orthorhombic NiPt3 (Pmmm, orthorhombic), using the NiCu3 cell parameters by PBEsol => minimum optical phonon frequency ω_min at the Γ point (imaginary modes negative) 119.6 1/cm